clean Rh(111) single-crystal surface, ordered monolayer of the thiol C11H22S (R-SH → RS* + ½ H2, R = undec-10-enyl), areal density 4.02 nm⁻², 1-molecule supercell by BEEF-vdW on rev-vdW-DF2 geometries (remark: not checked against measurements) → grafting energy per molecule from the vapour onto the ungrafted surface (favourable when negative) -2.19 eV, bare-substrate work function 5.36 eV
bare Au(111), ordered monolayer of the carboxylic acid C12H24O3 (R-COOH → RCOO* + ½ H2, R = 11-hydroxyundecyl), 3.92 molecules per nm², 2 per cell by BEEF-vdW on rev-vdW-DF2 geometries (remark: not checked against measurements; without the herringbone reconstruction) → grafting energy per molecule from the vapour onto the ungrafted surface (favourable when negative) -0.07 eV, bare-substrate work function 5.39 eV
clean Al(111) single-crystal surface, ordered monolayer of the thiol C18H38S (R-SH → RS* + ½ H2, R = octadecyl), areal density 3.63 nm⁻², 1-molecule supercell by r²SCAN+rVV10 on rev-vdW-DF2 geometries (remark: not checked against measurements; a thicker slab binds a little more weakly) → grafting energy per molecule from the vapour onto the ungrafted surface (favourable when negative) -2.66 eV
clean Pt(111) single-crystal surface, ordered monolayer of the thiol C6H5F9S (R-SH → RS* + ½ H2, R = 1H,1H,2H,2H-perfluorohexyl), areal density 3.75 nm⁻², 1-molecule supercell by BEEF-vdW on rev-vdW-DF2 geometries (remark: not checked against measurements) → grafting energy per molecule from the vapour onto the ungrafted surface (favourable when negative) -1.54 eV, bare-substrate work function 5.91 eV